DFT results

HfPtGa (P-62c), Ta substituting for Hf, 1 in 12 by MS1 (remark: doubtful: it includes the strain energy of another functional's geometry) → substitution energy 1.4 eV
tetragonal TaNO (#109), (100) surface, film thickness 7.8 Å by HSE06 → γ_surf 1.0 J/m2
Y8Ge5Sn (I-4) by BEEF-vdW → density of states N(E) averaged over approximately EF ± 0.4 eV 0.450 states/eV per atom
orthorhombic Mg2Ir2Al (#71), (010) surface, film thickness 5.6 Å by PBEsol → vacuum work function 3.9 eV
Ru2NiCu (P2/m), Fe substituting for Ni, 1 in 8 by PBEsol → a 4.465 Å, b 2.598 Å, c lattice constant 4.515 Å, ⟨dNN⟩ (dopant site, 12-fold coordination) 2.595 Å, relative change in volume per atom 0.218 %
monoclinic FePdTe4 (#10) by HSE06 → total magnetic moment per atom 0.2 μB/atom
trigonal In3Ga5Se6S2 (#156), neutral gallium-site vacancy (V_Ga) (site 5 of 5), 48-atom supercell, referenced to the pure elements by optB88-vdW (remark: doubtful: it includes the strain energy of another functional's geometry) → E_form 2.6 eV
orthorhombic Sc6Ru5 (#71) by AM05 → density of states N(E) averaged over approximately EF ± 0.4 eV 0.749 states/eV per atom
orthorhombic Ni5Ga6 (#71), (001) surface, film thickness 5.9 Å by r2SCAN → vacuum work function 4.7 eV
NiCuAl3 (R3m), (11-20) surface, 4.2 Å film by EAM (force field) → γ_surf 1.4 J/m2
Ca6GeO8 (Fm-3m), neutral Ca vacancy, 30-atom cell, from the pure elements by HSE06 (remark: doubtful: it includes the strain energy of another functional's geometry) → E_form 9.5 eV
SrCaZnP2 (Cmc21) by PBEsol → computed smallest direct gap 1.071 eV
hexagonal RbScTe2 (#194), neutral scandium-site vacancy (V_Sc), calculated in a cell of 32 atoms by TM (remark: doubtful: the moment doesn't fit the electron count, so bands are partly filled on this k-mesh) → total spin magnetic moment of the cell 1.151 μB, highest spin moment of any atom 0.099 μB
orthorhombic Sr2Ag3Zn (#69), substitutional gallium on the zinc site (Ga_Zn), sublattice concentration 1/6 by SOGGA (remark: doubtful: it includes the strain energy of another functional's geometry) → substitution energy -0.3 eV
monoclinic Cs2KInBr4 (#10), neutral potassium interstitial (K_i), calculated in a cell of 32 atoms by HSE03 (remark: doubtful: a hybrid seldom loses a moment, so this one has probably kept a false state from its start) → computed largest eigenvalue gap in the neighborhood of the Fermi level 2.710 eV, computed electronic gap between occupied and empty levels 0.000 eV, total spin magnetic moment of the cell 0.000 μB, highest spin moment of any atom 0.000 μB
rhombohedral SrNiF6 (#166) by r2SCAN+rVV10 → computed smallest direct gap 2.144 eV